The reaction Se-Se + HCl → Se-Cl + H-Se of one molecule with one Se-Se bond in As2Se3 glass (at one 2.36 Å bond picked for a low transition state, with the attacked Se bonded to 1 Se and 1 As, and the leaving Se to 1 Se and 1 As at an angle of 99° to the bond, with the molecule beside it, before it reacts) was studied in r2SCAN+rVV10 (remark: a learned potential made the glass), where its Bader charge on Se at the site of attack equals -0.16 e, its partial charge (Bader) on the leaving Se equals -0.13 e, its Bader effective charge of the Cl atom originating from the molecule equals -0.43 e and its Bader charge on the transferred H atom equals 0.32 e.